{"compound": "Al1 B1 N2", "space_group": "Pmm2", "system": "pressurized to 8 GPa", "method": "DFT-LDA", "hole mass (harmonic mean over directions) [m_e]": 1.173}
{"compound": "Hf2PtSe3Te3", "space_group": "Cm", "system": "+1.6% uniaxial strain along [100]", "method": "r2SCAN+D3(BJ)", "volume [Å³/atom]": 27.0}
{"compound": "O4 Si1 Sr2", "space_group": "I4/mmm", "method": "rigid-ion Morse (force field)", "elastic constant C44 [GPa]": 51.53, "Poisson's ratio (Hill average)": 0.320, "longitudinal speed of sound in a polycrystal [km/s]": 6.346, "transverse speed of sound in a polycrystal [km/s]": 3.267, "elastic Debye temperature [K]": 469.5}
{"compound": "Ba1 Bi1", "space_group": "P-6m2", "method": "PET-MAD-S 1.6 (machine-learned potential)", "remark": "doubtful", "lowest optical phonon at the zone centre (negative if imaginary) [cm⁻¹]": 49.63}
{"compound": "As2 Cu1 Lu1 Mg1", "space_group": "P3m1", "method": "r2SCAN meta-GGA", "density [g/cm³]": 6.883, "mean distance to the nearest neighbour [Å]": 2.584, "lattice constant a [Å]": 4.113, "lattice constant c [Å]": 6.794, "mean distance from the Mg site to its 4 nearest neighbours [Å]": 2.571}
{"compound": "Cl", "space_group": "Pbca", "system": "pressurized to 2 GPa", "method": "r2SCAN-L", "hole mass (harmonic mean over directions) [m_e]": 2.845}
{"compound": "ZrCrGe", "space_group": "I4/mmm", "system": "on the lattice of ZrVGe", "method": "r2SCAN meta-GGA", "remark": "doubtful", "net moment [μB/atom]": 0.62}
{"compound": "ordered Sc3Zn0.5Hg0.5N", "space_group": "R32", "method": "r2SCAN meta-GGA", "volume [Å³/atom]": 17.2}
{"compound": "RaSrCaFeS6", "space_group": "F-43m", "system": "spins ferromagnetic", "method": "r2SCAN meta-GGA", "net moment [μB/atom]": 0.36}
{"compound": "TiCrNi6", "space_group": "Pmm2", "method": "r2SCAN meta-GGA", "density of states within about 0.4 eV of the Fermi level [states/eV per atom]": 1.004, "largest spin moment on one atom [μB]": 2.482}
{"compound": "Mg3TeSe2", "space_group": "Immm", "method": "TPSS", "hole mass (harmonic mean over directions) [m_e]": 0.482, "median energy of the optical transitions [eV]": 5.166}
{"compound": "ZrGeO4", "space_group": "I41/a", "system": "+2.25% shear strain between [100] and [001]", "method": "HSE06 hybrid DFT", "mean distance to the nearest neighbour [Å]": 1.828, "shortest distance from O to its first shell of neighbours [Å]": 1.766, "longest distance from O to its first shell of neighbours [Å]": 1.768}